At the DFT-PBEsol level, Zr3MoN4 [Pmm2] shows a V/N of 11.2 Å³ per atom. According to DFT-PBEsol, W4Nb7Mo intermetallic [I4/mmm] has a density of states within about 0.4 eV of the Fermi energy of 0.805 states/eV per atom.